Computed values

Within HSE06 on r2SCAN+rVV10 geometries, non-polar orthorhombic (Pbcn) HfO2 with Ca on 3.12% of the cation sites, compensating vacancies on 1.56% of the O sites and uncompensated vacancies on 1.56% of the O sites (zero external stress, random alloy modelled by one Hf31CaO62 SQS) (remark: not checked against measurements) is found to have a highest occupied level relative to that of the polar Pca2_1 phase, aligned at the anions of -0.20 eV and a CBM relative to the polar Pca21 phase's CBM, anion-aligned of -0.37 eV.
Within HSE06 on r2SCAN+rVV10 geometries, the P21/c monoclinic phase of Hf0.5Zr0.5O2 with Ga dopants on 3.12% of cation sites and Ta co-dopants on 3.12% (zero external stress, random alloy modelled by one Hf15Zr15GaTaO64 SQS) (remark: not checked against measurements) is found to have a highest occupied level relative to that of the polar Pca2_1 phase, aligned at the anions of 0.02 eV and a CBM relative to the polar Pca21 phase's CBM, anion-aligned of -0.10 eV.
Within HSE06 on r2SCAN+rVV10 geometries, antipolar orthorhombic (Pbca) Hf0.5Zr0.5O2 with C on 6.25% of the cation sites (stress-free, one quasi-random Hf15Zr15C2O64 cell) (remark: not checked against measurements) is found to have a highest occupied level relative to that of the polar Pca2_1 phase, aligned at the anions of -0.09 eV and a CBM relative to the polar Pca21 phase's CBM, anion-aligned of -0.18 eV.
Within HSE06 on r2SCAN+rVV10 geometries, P42/nmc tetragonal ZrO2, Ca on 3.12% of cation sites, compensating O vacancies on 1.56% of O sites (zero external stress, random alloy modelled by one Zr31CaO63 SQS) (remark: not checked against measurements) is found to have a highest occupied level relative to that of the polar Pca2_1 phase, aligned at the anions of -0.08 eV and a CBM relative to the polar Pca21 phase's CBM, anion-aligned of 0.41 eV.
Within HSE06 on r2SCAN+rVV10 geometries, monoclinic (P21/c) Hf0.5Zr0.5O2 where Gd and Ti occupy 12.5% and 6.25% of the cation sites and compensating vacancies occupy 3.12% of the O sites (zero external stress, random alloy modelled by one Hf13Zr13Gd4Ti2O62 SQS) (remark: not checked against measurements; the polar phase is strongly distorted; 4f levels left out) is found to have a highest occupied level relative to that of the polar Pca2_1 phase, aligned at the anions of 0.00 eV and a CBM relative to the polar Pca21 phase's CBM, anion-aligned of 0.00 eV.